Calculated properties

[r²SCAN] CaSiO3 [C2/c]: E_form = -3.2 eV/atom [observed: CaSiO3 (β (wollastonite), P-1): formation enthalpy = -378.6 kcal/mol, or -3.284 eV/atom (298 K)]